Calculated properties

Pt3Fe (space group Pm-3m), on the lattice of Ni3Fe
functional: PET-OMat-S (machine-learned potential)
incompressibility: 897 GPa

cubic W (tungsten) (space group Im-3m, No. 229)
functional: GFN1-xTB (tight binding)
incompressibility: 284 GPa
experiment: bulk modulus = 312 GPa

zinc-blende aluminium phosphide
functional: PBE+D3(BJ)
incompressibility: 86 GPa
experiment: bulk modulus = 95 GPa

cubic Ru (ruthenium metal) (space group Fm-3m, No. 225)
functional: PET-OMat-S (machine-learned potential)
incompressibility: 293 GPa
experiment: Ru (P63/mmc): bulk modulus = 320.8 GPa (300 K)

tetragonal CaScSi (calcium scandium silicide) (space group P4/nmm, No. 129)
functional: MACE-MPA-0 (machine-learned potential)
incompressibility: 46 GPa

orthorhombic Ta-Al compound TaAl2 (space group Cmmm, No. 65)
functional: PET-OMat-S (machine-learned potential)
incompressibility: 132 GPa

zinc-blende CdSe (space group F-43m)
functional: optB88-vdW
incompressibility: 50 GPa
experiment: CdSe (P63mc): bulk modulus = 53 GPa

cinnabar (mercuric sulfide)
functional: r²SCAN+rVV10
incompressibility: 25 GPa
experiment: bulk modulus = 19.4 GPa (α (cinnabar), 298 K)

B2 AlCo
functional: MACE-MPA-0 (machine-learned potential)
incompressibility: 190 GPa
experiment: bulk modulus = 162 GPa (CsCl type)

monoclinic Ti3SiSe8 (space group C2/m, No. 12)
functional: GFN1-xTB (tight binding)
incompressibility: 72 GPa

rutile titania (space group P4_2/mnm, No. 136)
functional: PBE
incompressibility: 207 GPa
experiment: bulk modulus = 222 GPa (rutile, K' fixed at 4, high-pressure X-ray diffraction)

wurtzite InP (space group P63mc)
functional: PBE+D3(BJ)
incompressibility: 65 GPa
experiment: InP (cubic, F-43m): bulk modulus = 71 GPa

tetragonal Mn-Cu-Hg compound MnCuHg2 (space group P4/mmm, No. 123)
functional: MACE-MPA-0 (machine-learned potential)
incompressibility: 83 GPa

cubic KOs2S6 (potassium osmium sulfide) (space group Fd-3m, No. 227)
functional: PET-OMat-S (machine-learned potential)
incompressibility: 53 GPa

ErYHgCd (space group F-43m)
functional: PET-OMat-S (machine-learned potential)
incompressibility: 59 GPa

orthorhombic palladium diselenide
functional: rVV10
incompressibility: 82 GPa